We ran transition-state theory on r2SCAN+rVV10 on the reaction Ru(tmm)(CO)3 → Ru(tmm)(CO)2* + CO* (Ru(tmm)(CO)3 = tricarbonyl(trimethylenemethane)ruthenium) on clean (0001) surface of ruthenium (1.01 nm² surface unit cell, gas-phase pressure of 10 Pa) (remark: this method missed its lab check on sticking probabilities; an unconfirmed saddle; the adsorbed molecule has a nearly broken bond; with estimated vibrations) and found that its log₁₀ of the Arrhenius prefactor for the surface reaction starting from the adsorbed state, in s⁻¹, at 250 °C is 13.8 and its base-10 logarithm of the unimolecular rate constant from the adsorbed state in s⁻¹ at 250 °C is 10.2.

When (Be, Zr)-codoped w-AlN with Be on 8.33% and Zr on 8.33% of cation sites (unstressed, disorder represented by a single Al₄₀Be₄Zr₄N₄₈ quasirandom cell) is calculated with r²SCAN, the ε⊥^S (static, E ⊥ c) is 9.07 and the ε33^S (static) is 13.48.

When (Zn, Hf)-codoped w-GaN with Zn on 8.33% and Hf on 8.33% of cation sites ((0001) growth plane, 0% biaxial strain, disorder represented by a single quasi-random Ga₄₀Zn₄Hf₄N₄₈ supercell) is calculated with DFT-LDA (remark: not checked against measurements), the lattice parameter a is 3.193 Å and the unit-cell edge c is 5.154 Å.

We ran transition-state theory on r2SCAN+rVV10 on tetrakis(dimethylamido)molybdenum adsorbed on AlN(0001) slab in which three of every four top aluminum atoms carry NH₂ and the fourth carries NH₃ (1.00 nm² surface unit cell, gas-phase pressure of 10 Pa) (remark: not checked against measurements; the polar slab has an unscreened field) and found that its log10 of the equilibrium fractional coverage by the intact molecule at 250 °C, ignoring reactions is -7.8.